Task: estimate the LDA result for the titanium molybdenum germanide TiMo2Ge6 (C222, orthorhombic).
Answer: density of states N(E) averaged over approximately EF ± 0.4 eV 0.408 states/eV per atom

Q: What does r²SCAN give for W2V2S7Se (P3m1, trigonal)?
A: The density of states N(E) averaged over approximately EF ± 0.4 eV is 0.145 states/eV per atom, the spin polarization near the Fermi level is -48.10 % and the largest local magnetic moment (spin contribution) is 0.941 Bohr magnetons.

Q: What does HSE06 give for Na replacing In (site 1 of 2) in super-Cmcm indium monoantimonide (1 in 12) (remark: doubtful)?
A: The density of states N(E) averaged over approximately EF ± 0.4 eV is 0.304 states/eV per atom.

Task: estimate the r²SCAN result for W6P5N (P-62m, hexagonal).
Answer: density of states N(E) averaged over approximately EF ± 0.4 eV 0.430 states/eV per atom and ΔH_mix relative to WN (P-6m2) and WP (P-6m2) 115.8 meV per atom

Task: estimate the HSE03 result for Ca2PdIn8 intermetallic (P4/mmm, tetragonal).
Answer: density of states N(E) averaged over approximately EF ± 0.4 eV 0.407 states/eV per atom, arithmetic mean of the Voigt and Reuss shear moduli 22.41 GPa, Young's modulus (Voigt–Reuss–Hill average) 57.94 GPa, stiffness matrix element C11 72.35 GPa, stiffness matrix element C12 31.14 GPa and stiffness matrix element C13 35.14 GPa

Q: What does HSE06 give for neutral interstitial O in hafnium oxide Hf4O (Pm-3m, cubic) (40-atom cell)?
A: The density of states N(E) averaged over approximately EF ± 0.4 eV is 0.460 states/eV per atom.

Task: estimate the PBEsol result for Mg10NiRh11P2 (Cm).
Answer: density of states N(E) averaged over approximately EF ± 0.4 eV 0.352 states/eV per atom

Q: What does BEEF-vdW give for W replacing Sc in scandium titanium nitride Sc4TiN4 (I4/m, tetragonal) (1 in 16)?
A: The density of states N(E) averaged over approximately EF ± 0.4 eV is 0.420 states/eV per atom.

Task: estimate the PBEsol result for Rh replacing Sr in cubic perovskite strontium ferrate(IV) (Pm-3m, cubic) (1 in 7).
Answer: density of states N(E) averaged over approximately EF ± 0.4 eV 0.305 states/eV per atom, spin polarization near the Fermi level -34.72 %, total spin moment ms of the cell 23 Bohr magnetons and largest local magnetic moment (spin contribution) 2.683 Bohr magnetons

Q: What does LDA give for neutral interstitial Ca in calcium bismuth antimonide Ca8BiSb5 (I-4, tetragonal) (28-atom cell)?
A: The density of states N(E) averaged over approximately EF ± 0.4 eV is 0.442 states/eV per atom.

Q: What does LDA give for the cobalt phosphide Co7P4 (P-6m2, hexagonal)?
A: The density of states N(E) averaged over approximately EF ± 0.4 eV is 1.026 states/eV per atom, the spin polarization near the Fermi level is -22.77 % and the largest local magnetic moment (spin contribution) is 0.661 Bohr magnetons.

Q: What does r²SCAN give for PdCo7Si2Ge2 (Pm, monoclinic)?
A: The density of states N(E) averaged over approximately EF ± 0.4 eV is 0.618 states/eV per atom, the spin polarization near the Fermi level is -41.17 % and the largest local magnetic moment (spin contribution) is 1.283 Bohr magnetons.

Q: What does r²SCAN give for Ti3Cu4Ge2 (P31m)?
A: The density of states N(E) averaged over approximately EF ± 0.4 eV is 0.498 states/eV per atom.

Task: estimate the HISS result for Nb14VSn intermetallic (P4/mmm, tetragonal).
Answer: density of states N(E) averaged over approximately EF ± 0.4 eV 0.866 states/eV per atom

Task: estimate the HSE06 result for neutral H in an interstitial position in lanthanum yttrium sulfide La3Y5S8 (R-3m, rhombohedral) (32-atom cell).
Answer: density of states N(E) averaged over approximately EF ± 0.4 eV 0.391 states/eV per atom

Q: What does BEEF-vdW give for Sr2Au intermetallic (I4/mcm, tetragonal)?
A: The density of states N(E) averaged over approximately EF ± 0.4 eV is 0.794 states/eV per atom.